Simulation summary

Ta₃WS₆Te₂ (#1), neutral vacant sulfur site (site 4 of 6), 24-atom cell by rVV10 -> density of states within about 0.4 eV of the Fermi level 0.516 states/eV per atom
(010)-oriented MgLa₂Co₂ surface (#71), 8.6 Å film by DFT (PBEsol) -> surface energy 1.0 J/m2
(11-20)-oriented Cs₄RbCuSb₂ surface (#166), 12.7 Å film by r2SCAN meta-GGA -> mean distance to the nearest neighbour 3.232 Å, distance between the film's outermost nuclei 10.99 Å, shortest distance between two atoms 2.495 Å
(11-20)-oriented BaRhBiO₆ surface (#149), 10.8 Å film by DFT-LDA (remark: doubtful: it includes the strain energy of another functional's geometry) -> surface energy 0.8 J/m2
Cs4Cu2SbBi (Amm2), neutral Cs vacancy (16-fold site), 32-atom cell, from the pure elements by r²SCAN+D3(BJ) -> formation energy 1.6 eV
NbSnS4 (C2/m), sheet, 1 layer by r²SCAN+D3(BJ) -> density of states within about 0.2 eV of the Fermi level 0.445 states/eV per atom
(110)-oriented Ag₉Cu surface (#83), 18.0 Å film by DFT (PBEsol) -> surface energy 1.3 J/m2
BeCd₃S₄ (#121), substitutional bromine on the sulfur site, 25% Br by HSE06 hybrid DFT -> calculated widest gap near the Fermi level 1.208 eV, calculated gap between filled and empty levels 0.000 eV
TiSnPt₂Se₈ (#156), substitutional gallium on the tin site, 1 in 4 by OFR2 -> density of states within about 0.4 eV of the Fermi level 0.285 states/eV per atom
NaSrCuF₆ (#149), neutral copper self-interstitial, 27-atom cell by DD-r²SCANH (remark: doubtful) -> calculated widest gap near the Fermi level 4.569 eV
CaLa₂RuO₆ (#14) by HSE06 hybrid DFT (remark: doubtful) -> calculated widest gap near the Fermi level 1.984 eV
Ca₉Sn₃O₂ (#164), neutral vacant oxygen site, 28-atom cell by r2SCAN meta-GGA -> mean outward shift of the defect site's first shell of neighbours 0.071 Å, largest shift of a host atom 0.079 Å